Calculated properties

Si2Se in Pmmn, No. 59; optB86b-vdW; magnetic moment 0.0 μB/atom